compound & system & functional & remark & result \\
\hline
loss of one H atom from adsorbed CH$_{3}$CH$_{2}$CH$_{3}$ to the Hf/N-terminated HfN(100) surface, leaving CH$_{3}$CH$_{2}$CH$_{2}$* and H* & - & RPBE//rev-vdW-DF2 & the program warned about an electronic state & transition-state energy relative to the gas-phase reactant 1.74 eV \\
the reaction N2H4* → 2 NH2* on Ru(0001) precovered with 1.9 acac per nm² & 1.59 nm² cell, acac: acetylacetonate & rev-vdW-DF2 & this method missed its lab check on clean surfaces' barriers; any barrier to entering the layer is left out & transition-state energy relative to the gas-phase reactant -1.64 eV \\
reaction Ir(MeCp)(chd)* → Ir(cyclo[CH2CHCHCHCHCH])(MeCp)* + H* on Ir(111) precovered with 7.4 O per nm² & 1.61 nm² cell, chd: 1,3-cyclohexadiene & rev-vdW-DF2 & this method missed its lab check on clean surfaces' barriers; any barrier to entering the layer is left out & transition-state energy relative to the gas-phase reactant -0.78 eV \\
N$_{2}$H$_{4}$(ads) → NH$_{2}$NH(ads) + H(ads) on Mo(110) at a NH precoverage of 12.5 nm⁻² & supercell area of 1.12 nm² & optB88-vdW//rev-vdW-DF2 & the same calculation in rev-vdW-DF2 missed its lab check on clean surfaces' barriers; the barrier may be too high, as the path starts above the reactants' lowest state; any barrier to entering the layer is left out & transition-state energy relative to the gas-phase reactant 0.34 eV \\
reaction Al(dmap)Cl2* → Al(dmap)Cl* + Cl* on Al/Ni-terminated NiAl(110) & dmap: 1-dimethylamino-2-propoxide & optB88-vdW//rev-vdW-DF2 & the same calculation in rev-vdW-DF2 missed its lab check; the saddle has no imaginary mode on a rigid slab; the top lies below the separated reactants or products & transition-state energy relative to the gas-phase reactant -1.79 eV \\
reaction AlH2(EtCp)* → AlH2* + (EtCp)* on Al/Ir-terminated IrAl(110) & - & optB88-vdW//rev-vdW-DF2 & the same calculation in rev-vdW-DF2 missed its lab check; the path may rise further; only an estimate, as no saddle converged & transition-state energy relative to the gas-phase reactant -3.21 eV \\
chlorine abstraction by the Si-terminated CoSi$_{2}$(111) surface (SiCl$_{3}$N(C(CH$_{3}$)(NCH(CH$_{3}$)$_{2}$))(CH(CH$_{3}$)$_{2}$)* → SiCl$_{2}$N(C(CH$_{3}$)(NCH(CH$_{3}$)$_{2}$))(CH(CH$_{3}$)$_{2}$)* + Cl*) & - & r2SCAN+rVV10//rev-vdW-DF2 & the same calculation in rev-vdW-DF2 missed its lab check & transition-state energy relative to the gas-phase reactant 0.69 eV \\
H abstraction from adsorbed cyclo[CH$_{2}$CH$_{2}$CH$_{2}$CH$_{2}$CHCH] giving adsorbed cyclo[CH$_{2}$CH$_{2}$CH$_{2}$CHCHCH] and adsorbed H on Si-terminated C54-TiSi$_{2}$(111) & - & RPBE//rev-vdW-DF2 & - & transition-state energy relative to the gas-phase reactant 1.25 eV \\
surface reaction CH$_{3}$F_ads → CH$_{3}$_ads + F_ads on single-crystal Rh(111) & - & RPBE//rev-vdW-DF2 & only an estimate, as no saddle converged & transition-state energy relative to the gas-phase reactant 1.49 eV \\
reaction Ni(CO)4* → Ni(CO)3* + CO* on Ni/Si-terminated NiSi(111) precovered with 2.6 H per nm² & supercell area of 1.16 nm² & optB88-vdW//rev-vdW-DF2 & the same calculation in rev-vdW-DF2 missed its lab check on clean surfaces' barriers; only an estimate, as no saddle converged & transition-state energy relative to the gas-phase reactant -0.80 eV \\
SiBr$_{2}$I$_{2}$* → SiBrI$_{2}$* + Br* on Si-terminated TiSi(210) (b < c < a) & - & r2SCAN+rVV10//rev-vdW-DF2 & the same calculation in rev-vdW-DF2 missed its lab check; an earlier saddle may be higher; it probably has a faster way to split; the saddle is mainly another motion than the bond's breaking & transition-state energy relative to the gas-phase reactant -1.91 eV \\
Cu(111): SiH$_{3}$OC(CF$_{3}$)(CHC(CF$_{3}$)(O))* -> SiH$_{2}$OC(CF$_{3}$)(CHC(CF$_{3}$)(O))* + H* & - & RPBE//rev-vdW-DF2 & it probably has a faster way to split & transition-state energy relative to the gas-phase reactant 1.55 eV \\
loss of one I atom from adsorbed SiI$_{3}$N(CH$_{3}$)$_{2}$ to the surface, forming SiI$_{2}$N(CH$_{3}$)$_{2}$* and I*, on Si-terminated TaSi$_{2}$(10-12) & - & RPBE//rev-vdW-DF2 & - & transition-state energy relative to the gas-phase reactant 0.86 eV \\
SiI$_{3}$OC(CH$_{3}$)(CHC(CH$_{3}$)(O))* → acac* + SiI$_{3}$* on the Si-terminated IrSi(011) surface (b < a < c) & acac: acetylacetonate & RPBE//rev-vdW-DF2 & only an estimate, as no saddle converged; further bonds break past the saddle & transition-state energy relative to the gas-phase reactant 0.58 eV \\
iodine transfer from adsorbed SiI$_{3}$N(C(CH$_{3}$)(NCH$_{3}$))(CH$_{3}$) to the Ni-terminated δ-Ni$_{2}$Si(100) surface (b < a < c cell) leaving adsorbed SiI$_{2}$N(C(CH$_{3}$)(NCH$_{3}$))(CH$_{3}$) & - & optB88-vdW//rev-vdW-DF2 & the same calculation in rev-vdW-DF2 missed its lab check & transition-state energy relative to the gas-phase reactant -1.95 eV \\
dissociation of adsorbed N$_{2}$ into 2 N adatoms on Si-terminated tetragonal MoSi$_{2}$(112) at an initial N coverage of 9.7 nm⁻² & supercell area of 1.24 nm² & optB88-vdW//rev-vdW-DF2 & the same calculation in rev-vdW-DF2 missed its lab check on clean surfaces' barriers; the layer has a lower arrangement that the search missed; the surface itself rearranges; may include a further rebuilding of the surface & transition-state energy relative to the gas-phase reactant 0.60 eV; ΔE$_{TS}$ relative to the clean surface (gas-phase reference for both) -0.29 eV \\
reaction Cu(hfac)(vtms)* → Cu(hfac)* + vtms* on Al-terminated θ-CuAl2(001) precovered with 15.9 Al per nm² & 1.83 nm² cell, hfac: hexafluoroacetylacetonate, vtms: vinyltrimethylsilane, SiC5H12 & optB88-vdW//rev-vdW-DF2 & the same calculation in rev-vdW-DF2 missed its lab check on clean surfaces' barriers; the surface itself rearranges; only an estimate, as no saddle converged; further bonds break past the saddle & transition-state energy relative to the gas-phase reactant -2.92 eV \\
the reaction Ni(acac)2* → Ni(CH3C(O)CHC(CH2)O)(acac)* + H* on Ni(111) & acac: acetylacetonate & r2SCAN+rVV10//rev-vdW-DF2 & the same calculation in rev-vdW-DF2 missed its lab check & transition-state energy relative to the gas-phase reactant -2.76 eV \\
SiH$_{3}$N(CH$_{3}$)$_{2}$* → N(CH$_{3}$)$_{2}$* + SiH$_{3}$* on Si-terminated NiSi$_{2}$(111) & - & RPBE//rev-vdW-DF2 & only an estimate, as no saddle converged & transition-state energy relative to the gas-phase reactant 0.56 eV \\